DFT results

| Crystal | Symmetry | Case | Theory | DOS near EF (about ±0.4 eV) [states/eV per atom] |
|---|---|---|---|---|
| tetragonal NiRh2ScB | P4/mmm, no. 123 | Ru-on-Rh substitution, substitution level 1/12 | DFT (PBEsol) | 0.421 |